Calculated properties

compound & space group & case & theory & remark & result & experiment \\
\hline
YNbO4 & P21 & neutral Y interstitial, 24-atom cell & DFT-PBE & - & net spin moment of the cell 0.944 μB; largest spin moment on one atom 0.413 μB & - \\
IrCu$_{2}$Al$_{3}$ & Cmmm, #65 & neutral Cu$_{Al}$ (8-fold site), 24-atom cell & DFT-PBEsol & - & density of states within about 0.4 eV of the Fermi level 0.246 states/eV per atom & - \\
A-type Y2O3 & P-3m1 & (0001) surface, 17.7 Å film & DFT-PBE & - & electron affinity 2.11 eV & Y2O3 (Ia-3): electron affinity 1.84 eV \\
ordered BiSBr$_{0.5}$Cl$_{0.5}$ & Pmn2$_{1}$, #31 & - & LAK & - & hole mass (harmonic mean over directions) 0.791 m_e & - \\
rutile MgF2 & P42/mnm & neutral H interstitial, 24-atom cell & DFT (LDA) & - & net spin moment of the cell 1 μB; largest spin moment on one atom 0.330 μB & - \\
SnGe$_{2}$Si$_{9}$ & Cm, #8 & - & rev-vdW-DF2 & - & mean electron effective mass 0.28 m_e & - \\
Bi2S2Se & - & sheet & DFT-PBE & - & lattice constant a 4.089 Å; mean distance to the nearest neighbour 2.845 Å; height between the outermost atoms 6.747 Å; mean distance from S to its 3 nearest neighbours 2.877 Å & - \\
ordered Al$_{0.5}$In$_{1.5}$O$_{3}$ & R3, #146 & - & HSE06@PBE & - & computed band gap 3.06 eV & - \\
karrooite (MgTi2O5) & Cmcm & (001) surface, 14.8 Å film & DFT-PBE & - & ionization energy 6.10 eV & - \\
RbInS$_{2}$ & I4/mcm, #140 & neutral In$_{i}$, 32-atom cell, from the pure elements & AM05 & doubtful: it includes the strain energy of another functional's geometry & formation energy 3.38 eV & - \\
CaGe & - & thin film exposing the (001) face, about 8 Å thick, with La for the outermost Ca & DFT (LDA) & - & work function 2.85 eV & - \\
ordered Sn$_{0.2}$Ge$_{0.8}$Se$_{0.4}$Te$_{0.6}$(010) surface & Cm, #8 & 8.2 Å film & PET-MAD-S 1.6 (machine-learned potential) & - & surface energy 0.27 J/m2 & - \\
RhPd$_{2}$ & P$\bar{3}$m1, #164 & neutral Rh$_{Pd}$, 27-atom cell & DFT-PBE & - & density of states within about 0.4 eV of the Fermi level 1.768 states/eV per atom & - \\
YAlO$_{3}$ & R$\bar{3}$c, #167 & - & WC & - & formation energy -3.61 eV/atom & YAlO3 (perovskite, Pnma): formation enthalpy -1813.4 kJ/mol (298 K) \\
C14 NbFe$_{2}$ & - & Hf$_{Nb}$, 8.33% Hf & DFT-PBEsol & doubtful & lattice constant a 4.706 Å; lattice constant c 7.751 Å; mean distance from the doped site to its 16 nearest neighbours 2.814 Å; change in volume per atom 0.508 % & - \\
NbSiC2 & P63mc & N substituting for C (next to 3 Nb and 1 Si), 1 in 16 & r²SCAN+D3(BJ)-ATM & - & substitution energy -1.93 eV & - \\